Crystal; Case; Method; Remark; Mean distance between titanium and its coordinating neighbours [angstrom]; Effective CN of Ti atoms; Mean distance between vanadium and its coordinating neighbours [angstrom]; Effective CN of V atoms; Mean distance between gallium and its coordinating neighbours [angstrom]; Effective CN of Ga atoms
anatase-type TiO2 with Ti-site co-doping by 1 Ga and 1 V per 16 formula units; lowest arrangement found, stress-free, space group P1; r²SCAN+rVV10; not checked against measurements; 1.943; 5.9; 1.832; 5.2; 1.964; 5.7